At the r2SCAN-L level, Ag3CuSe2 (R32) (remark: doubtful: it includes the strain energy of another functional's geometry) shows a formation energy of -0.1 eV per atom.
At the DFT (PBEsol) level, vanadium silicide (V7Si) (I4/mmm) shows a formation energy of -0.2 eV per atom.